Simulation summary

1. Br1 C1 Nb1 (space group Pmmn): r2SCAN+D4 net magnetization 0.00 μ_B/atom
2. Au1 Ca1 (space group Pnma): r²SCAN volumetric mass density 7.84 g/cm^3, energy above the convex hull of competing phases -45 meV per atom, E$_{coh}$ 3.60 eV per atom, total DOS at the Fermi energy 0.48 per eV per atom
3. ZnH$_2$C$_4$O$_6$ (space group C2): r²SCAN mean atomic volume 11.2 Å^3/atom
4. zinc titanium nitride (space group I$\bar{4}$2d): HSE calculated direct band gap 3.70 eV